Simulation summary

We ran transition-state theory on rev-vdW-DF2//r²SCAN+rVV10 on the ligand transfer F* + Hhfac → hfac* + HF, which hands hfac to a top Ga atom (originally bonded to 3 N and 3 F) on GaN (0001) slab carrying 0.75 F per top Ga (surface unit cell of 1.40 nm²) (remark: r2SCAN+rVV10 missed its lab check on barriers; a higher saddle may lie on the way; other bonds change too; the polar slab has an unscreened field; the products lie above the transition state) and found that its log10 k (k in s⁻¹) at 150 °C, starting from the adsorbed state is 8.1, its log10 k (k in s⁻¹) at 250 °C, starting from the adsorbed state is 8.9 and its log10 k (k in s⁻¹) at 350 °C, starting from the adsorbed state is 9.5.
When the reaction B-O-H* + Sn(NMe2)4 → B-O-Sn(NMe2)3* + HNMe2 (next cycle's ligand exchange; following O-H* + BCl3 → O-BCl2* + HCl and then O-BCl2* + H2O → O-BCl(OH)* + HCl and then O-BCl(OH)* + H2O → O-B(OH)2* + HCl; the grafted B is bonded to one O of the surface) on α-cristobalite SiO2(101) surface with 4.9 single silanol groups/nm² (1.63 nm² surface cell) is calculated with transition-state theory on rev-vdW-DF2//r²SCAN+rVV10 (remark: r2SCAN+rVV10 missed its lab check on barriers; a lower path may exist; the products lie above the transition state), the log10 k for the surface reaction of the adsorbed reactant (k in s⁻¹, 100 °C) is 8.9, the log10 k for the surface reaction of the adsorbed reactant (k in s⁻¹, 200 °C) is 9.6, the log10 k for the surface reaction of the adsorbed reactant (k in s⁻¹, 300 °C) is 10.0 and the log10 k for the surface reaction of the adsorbed reactant (k in s⁻¹, 400 °C) is 10.3.
When the etch step *TaO + *Cl → TaOCl(g) (the Ta is an adatom, and takes Cl from the terrace) on Ta(110) with its terrace covered by 0.8 Cl per nm² (surface unit cell of 1.23 nm²) is calculated with transition-state theory on rev-vdW-DF2//r²SCAN+rVV10 (remark: not checked against measurements; the products lie above the transition state), the log10(k/s⁻¹) from the start of the reaction path at 25 °C is 6.8, the log10(k/s⁻¹) from the start of the reaction path at 250 °C is 9.3 and the log10(k/s⁻¹) from the start of the reaction path at 600 °C is 10.7.
We ran transition-state theory on rev-vdW-DF2//r²SCAN+rVV10 on the reaction WF6 → WF5* + F* (dissociative adsorption) on MgO(100) clean surface (surface cell area 1.41 nm²) (remark: r2SCAN+rVV10 missed its lab check on barriers) and found that its log10 k (s⁻¹) for barrier crossing from the adsorbed state, 100 °C is -2.5, its log10 k (s⁻¹) for barrier crossing from the adsorbed state, 200 °C is 0.9, its log10 k (s⁻¹) for barrier crossing from the adsorbed state, 300 °C is 3.1 and its log10 k (s⁻¹) for barrier crossing from the adsorbed state, 400 °C is 4.6.